Simulation summary

At the r²SCAN level, RbAgCuBr4 (I-4m2, #119) shows a near-Fermi-level density of states (DOS, window half-width ≈ 0.4 eV) of 0.193 states/eV per atom.
According to rev-vdW-DF2, Ba2Ni5Ge4 (C2/m, #12) (biaxially strained by +0.8% in the (010) plane) has a near-Fermi-level density of states (DOS, window half-width ≈ 0.4 eV) of 0.598 states/eV per atom.
According to AM05, Ru2Ni6GeSi3 (Pm, #6) has a near-Fermi-level density of states (DOS, window half-width ≈ 0.4 eV) of 0.631 states/eV per atom.
According to optB88-vdW, ReMoSe4 (P-3m1, #164) (constrained to the SnMoSe4 lattice) has a near-Fermi-level density of states (DOS, window half-width ≈ 0.4 eV) of 0.410 states/eV per atom.
At the r2SCAN+rVV10 level, Cu2CoAuP2 (Pmn21) shows a near-Fermi-level density of states (DOS, window half-width ≈ 0.4 eV) of 0.473 states/eV per atom.
According to WC, Nb3Se4 (P63/m) has a near-Fermi-level density of states (DOS, window half-width ≈ 0.4 eV) of 0.470 states/eV per atom.
According to PBE+D3(BJ), Ta3MoS7Se (P3m1, #156) (remark: doubtful) has a near-Fermi-level density of states (DOS, window half-width ≈ 0.4 eV) of 0.480 states/eV per atom.
According to GGA-PBE, Co3NiSi8 (C2/m) (+1% biaxial strain in the (001) plane) has a near-Fermi-level density of states (DOS, window half-width ≈ 0.4 eV) of 0.270 states/eV per atom, a strain energy per atom of 2.131 meV/atom and a direction-averaged in-plane stress σip (positive for tension) of 2.521 GPa.
According to WC, MgTi11Si8 (P4/m, #83) (biaxially strained by +1.6% in the (001) plane) has a near-Fermi-level density of states (DOS, window half-width ≈ 0.4 eV) of 0.747 states/eV per atom.
At the GGA-PBEsol level, TiVO4 (Pc, #7) shows a near-Fermi-level density of states (DOS, window half-width ≈ 0.4 eV) of 0.381 states/eV per atom, a spin polarization near EF of 82.43 % and a maximum local spin moment of 0.922 μB.
According to GGA-PBE, Ru6Rh7Co (P3m1, #156) has a near-Fermi-level density of states (DOS, window half-width ≈ 0.4 eV) of 1.217 states/eV per atom, a spin polarization near EF of -0.95 % and a maximum local spin moment of 1.525 μB.
According to DFT-LDA, CSi11 (C222, #21) has a near-Fermi-level density of states (DOS, window half-width ≈ 0.4 eV) of 0.348 states/eV per atom.
At the GGA-PBEsol level, IrNi5Cu2Al8 (Cmmm) (+2.4% uniaxial strain along [100]) shows a near-Fermi-level density of states (DOS, window half-width ≈ 0.4 eV) of 0.363 states/eV per atom, a strain energy per atom of 1.016 meV/atom and a tension-positive uniaxial stress of 1.253 GPa.
According to DFT-LDA, NbW3S8 (Pmm2) (+2.4% biaxial strain in the (010) plane) has a near-Fermi-level density of states (DOS, window half-width ≈ 0.4 eV) of 0.217 states/eV per atom.
According to DFT-LDA, AuAg9In2 (P4/mmm, #123) (remark: doubtful) has a near-Fermi-level density of states (DOS, window half-width ≈ 0.4 eV) of 0.249 states/eV per atom.
According to RPBE, MnP-type PdGe (Pnma) has a near-Fermi-level density of states (DOS, window half-width ≈ 0.4 eV) of 0.319 states/eV per atom.
At the rev-vdW-DF2 level, MoTe2 (Pa-3) (at 1.5 GPa) shows a near-Fermi-level density of states (DOS, window half-width ≈ 0.4 eV) of 0.704 states/eV per atom, a spin polarization near EF of -39.94 % and a maximum local spin moment of 1.707 μB.
According to GGA-PBE, TiTaSi4 (C2/m) (+0.5% biaxial strain in the (001) plane) has a near-Fermi-level density of states (DOS, window half-width ≈ 0.4 eV) of 0.410 states/eV per atom.
According to r2SCAN+D3(BJ), GaB5N5P (P3m1) has a near-Fermi-level density of states (DOS, window half-width ≈ 0.4 eV) of 0.129 states/eV per atom.
At the DFT-LDA level, Cu2PBr (P-6m2, #187) shows a near-Fermi-level density of states (DOS, window half-width ≈ 0.4 eV) of 0.355 states/eV per atom.
According to GGA-PBEsol, CuGaSTe (Amm2, #38) has a near-Fermi-level density of states (DOS, window half-width ≈ 0.4 eV) of 0.216 states/eV per atom and a total energy with respect to the I212121-ordered phase of 57.18 meV/atom.
According to DFT-LDA, Co2OS (R-3m, #166) (magnetic ordering: ferromagnetic) has a near-Fermi-level density of states (DOS, window half-width ≈ 0.4 eV) of 1.155 states/eV per atom, a spin polarization near EF of -51.15 % and a maximum local spin moment of 1.076 μB.
At the rSCAN level, Ta3Nb3C2As4 (P-3m1, #164) shows a near-Fermi-level density of states (DOS, window half-width ≈ 0.4 eV) of 0.663 states/eV per atom.
According to DFT-LDA, Ni8SiGe7 (Pm, #6) (remark: doubtful: the average over energy may be far from the value at the Fermi level itself, and can even change the other way) has a near-Fermi-level density of states (DOS, window half-width ≈ 0.4 eV) of 0.302 states/eV per atom.